DFT results

triclinic CrSCl (chromium thiochloride) in No. 1
functional: PBE
theoretical VBM–CBM gap: 0.74 eV